First-principles data

Nb3IrPd2 (P4/mmm); PET-OMat-S (machine-learned potential); volume 16.4 Å³ per atom
ordered NbAs0.4P0.6 (P-6m2, No. 187); PBEsol; formation energy -0.96 eV per atom
Sc3CoAl3Si2 (P-62m, No. 189); HSE06; density of states within about 0.4 eV of the Fermi level 0.229 states/eV per atom; shear modulus (Hill average) 94.11 GPa; Young's modulus (Hill average) 222.2 GPa; elastic constant C11 224.5 GPa; elastic constant C12 56.02 GPa; elastic constant C13 65.34 GPa
BaSrCa2O2Se2 (P3m1); MACE-MPA-0 (machine-learned potential); elastic constant C44 21.78 GPa; Poisson's ratio (Hill average) 0.313; longitudinal speed of sound in a polycrystal 4.191 km/s; transverse speed of sound in a polycrystal 2.187 km/s; elastic Debye temperature 243.2 K
InBSb2 (Pmm2, No. 25); HSE06 (remark: without LO-TO splitting); highest zone-center phonon frequency 214 cm⁻¹
MgZn5S6 (P3m1, No. 156); HSE06; computed smallest direct gap 3.449 eV
PbGe2Si5 (I-42m, No. 121); PET-OMAD-S (machine-learned potential); bulk modulus 71 GPa
InGa5NPAs4 (Pmm2, No. 25); r2SCAN; volume 20.9 Å³ per atom